Computed values

- atomic F adsorbed on α-cristobalite SiO2(101) with 4.9 OCH3 per nm², areal density of adsorbates: 0.61 nm⁻²: HSE06-D3//r²SCAN+rVV10 (remark: not checked against measurements; distant slab atoms move, so it may depend on the cell's size; at best metastable, as a reacted form is lower in r2SCAN+rVV10) adsorption energy (negative if bound) -1.00 eV, adsorption energy (against half a free F2 molecule) -0.23 eV